Calculated properties

When HfTi2PtAu2Al3 (Amm2, No. 38) is calculated with SevenNet-0 (machine-learned potential), the ΔH_f is -0.70 eV/atom.

We ran HSE06 on SnSiC (Imm2) and found that its ΔH_f is 0.64 eV/atom.

We ran HSE06 on LiK3S2 (P-4m2) and found that its ΔH_f is -1.06 eV/atom.

We ran LDA on Sc5Ga3N8 (P4mm, No. 99) (remark: doubtful: it includes the strain energy of another functional's geometry) and found that its ΔH_f is -1.59 eV/atom.

We ran PBEsol on InB6P7 (Imm2, No. 44) and found that its ΔH_f is -0.24 eV/atom.

When TiRh2Ni (P4/mmm, No. 123) is calculated with HSE06, the ΔH_f is -0.67 eV/atom.

When CsLiAuBi (Ama2, No. 40) is calculated with PET-OMAD-S (machine-learned potential), the ΔH_f is -0.38 eV/atom.

We ran PET-OMAD-S (machine-learned potential) on monoclinic Nb6C5 and found that its ΔH_f is -0.70 eV/atom.

When Mg2NiZn3 (R-3m) is calculated with PBEsol, the ΔH_f is -0.25 eV/atom.

When Ta2NbRe (Fm-3m, No. 225) is calculated with SevenNet-0 (machine-learned potential), the ΔH_f is -0.23 eV/atom.

When YSc3In2N6 (P3m1, No. 156) is calculated with rev-vdW-DF2, the ΔH_f is -1.31 eV/atom.

When LiAgIn2S4 (I-4) is calculated with PET-OMat-S (machine-learned potential), the ΔH_f is -0.70 eV/atom.

When SrC2 (P4_2/mnm, No. 136) is calculated with PET-OMAD-S (machine-learned potential) (remark: doubtful: it includes the strain energy of another functional's geometry), the ΔH_f is 0.14 eV/atom. In experiments on SrC2 (I4/mmm), the formation enthalpy is -18 kcal/mol (298 K).

We ran r2SCAN on Mg2Cd2S3Se (R3m) and found that its ΔH_f is -1.21 eV/atom.

We ran r2SCAN on BaMgZn (P4/nmm, No. 129) and found that its ΔH_f is -0.15 eV/atom.

We ran PET-MAD-S 1.6 (machine-learned potential) on Na3Li3TePo2 (Imm2, No. 44) and found that its ΔH_f is -1.02 eV/atom.